{"compound": "hexagonal HfNiGa", "space_group": "P-62m", "system": "r2SCAN lattice parameters and atomic positions", "method": "DFT-HSE06", "product ρλ of resistivity and mean free path (constant mean free path, along a) [×10⁻¹⁶ Ω m²]": 373, "product ρλ of resistivity and mean free path (constant mean free path, along c) [×10⁻¹⁶ Ω m²]": 8.86, "product ρλ of resistivity and mean free path (constant mean free path, from the conductivity's mean over directions) [×10⁻¹⁶ Ω m²]": 25.4}
{"compound": "hexafluorobutadiene adsorbed on bare monoclinic ZrO2(-111)", "system": "coverage 0.75 per nm², reacted: split into C4F4 (on O and Zr) and 2 × F (on Zr), 2 C-F bonds opened", "method": "RPBE-D3//r2SCAN+rVV10", "remark": "not checked against measurements; other products may be lower", "reactive adsorption energy from the gas (negative if exothermic) [eV]": -2.83}
{"compound": "CH3NCH* → CH3NC* + H* on Cu(111)", "method": "rev-vdW-DF2", "remark": "not checked against measurements", "reaction energy (each species adsorbed separately) [eV]": 0.08}
{"compound": "amorphous InGaZnO_x (In/Ga/Zn molar ratio 1/1/2)", "system": "O atom (neighbours Zn at 1.84 Å (which has 3 O), Zn at 1.95 Å (4 O), Zn at 2.16 Å (5 O), In at 2.21 Å (6 O)), quenched, defect-free, sample ID 1, 1 eV broadening applied, energy calibrant: measured ZnO peak", "method": "r2SCAN with half a core hole", "remark": "such values missed their lab check; a learned potential made the glass", "onset of the O K-edge absorption (where the cross-section reaches 0.25 Mb) [eV]": 531.88, "centroid of the O K-edge absorption (over 528 to 548 eV) [eV]": 538.99, "peak energy of the O K-edge absorption (1st of 4 peaks) [eV]": 533.8, "peak energy of the O K-edge absorption (2nd of 4 peaks) [eV]": 537.8, "peak energy of the O K-edge absorption (3rd of 4 peaks) [eV]": 539.8, "peak energy of the O K-edge absorption (4th of 4 peaks) [eV]": 545.6}
{"compound": "HfF4⁻ + AsH3 channel of dissociative attachment to HfF4(AsH3) in the gas phase", "method": "ωB97M-V//ωB97X-D3(BJ)", "remark": "not checked against measurements", "thermochemical threshold energy at 0 K [eV]": -0.07}
{"compound": "free-standing (111) slab of polar orthorhombic (Pca21) Hf0.5Zr0.5O2 with 5 cation layers", "system": "polar along c, Hf and Zr ordered in alternate layers, positive face with 2 adsorbed H2O minus 1 H⁺, negative face with 2 adsorbed H2O plus 1 H⁺, all per 45 Å²", "method": "r2SCAN+rVV10", "remark": "not checked against measurements", "surface energy (mean of both faces, relative to the crystal and free H2O at 0 K) [J/m2]": 0.5, "energy relative to the bulk monoclinic (P21/c) phase and free H2O at 0 K [meV per cation]": 170.7, "energy of the crystal that it was cut from relative to the bulk monoclinic (P21/c) phase [meV per cation]": 38.7, "energy change from the bare film (per cell, taking up H2O, negative if favorable) [eV]": -6.779}
{"compound": "Cl atom loss from gaseous GaCl2(OCH2CF3) to form GaCl(OCH2CF3)", "method": "PBE0-D3(BJ)//ωB97X-D3(BJ)", "remark": "not checked against measurements", "bond dissociation energy at 0 K [eV]": 4.13}
{"compound": "gas-phase reaction Ga(NHMe)3 → GaH(NHMe)2 + HN=CH2", "method": "PBE0-D3(BJ)", "remark": "not checked against measurements", "activation enthalpy at 298 K (one step) [kJ/mol]": 193.0, "activation entropy at 298 K and 1 bar (one step) [J/(mol K)]": -22}
{"compound": "non-crystalline InGaZnO4 formed by cooling at 3 kelvin per picosecond", "system": "O atom (bonded to 2 In and 1 Ga; 3.90 Å from the defect) at an O vacancy (charge 0; the missing O was bonded to 2 Ga and 1 Zn; nearest metals Zn at 1.4 Å, Ga at 1.6 Å, Ga at 2.6 Å, Ga at 3.2 Å and Zn at 3.5 Å)", "method": "DFT-r2SCAN", "remark": "such values missed their lab check; a learned potential made the glass", "quadrupole coupling C_Q of ¹⁷O [MHz]": 5.77, "field-gradient asymmetry η": 0.22}
{"compound": "Sc–Ir pair (neutral atoms, isolated)", "system": "spin treatment: unrestricted, state: lowest found", "method": "scalar-relativistic r2SCAN", "expectation value of S² (0.3 Å apart)": 6.01, "expectation value of S² (0.35 Å apart)": 2.01, "expectation value of S² (0.4 Å apart)": 2.01, "expectation value of S² (0.45 Å apart)": 2.02, "expectation value of S² (0.5 Å apart)": 2.01, "expectation value of S² (0.6 Å apart)": 2.00}
{"compound": "amorphous InGaZnO_x (In/Ga/Zn molar ratio 3/1/2)", "system": "O atom (bonded to 2 In and 1 Ga; 3.44 Å from the defect) at an O vacancy (charge +2; the missing O was bonded to 1 In and 3 Zn; nearest metals Zn at 2.2 Å, In at 2.3 Å, Zn at 2.5 Å, Zn at 2.5 Å and Zn at 3.4 Å)", "method": "DFT-r2SCAN", "remark": "such values missed their lab check; a learned potential made the glass", "quadrupole coupling C_Q of ¹⁷O [MHz]": 5.84, "field-gradient asymmetry η": 0.37}
{"compound": "surface reaction Mo(NH2)I(ads) + H(ads) → Mo(NH2)(ads) + HI(ads) on Mo/N-terminated β-Mo2N(001)", "method": "optB88-vdW//rev-vdW-DF2", "remark": "this method puts whole depositions too far uphill; the program warned about an electronic state", "reaction energy (each species adsorbed separately) [eV]": 2.53}